{"compound": "Ag3Sn", "space_group": "Fm-3m", "method": "PW91", "theoretical energy gap [eV]": 0.00, "expt.": "Ag3Sn (Pmmn): band gap 0 eV (a metal, no gap)"}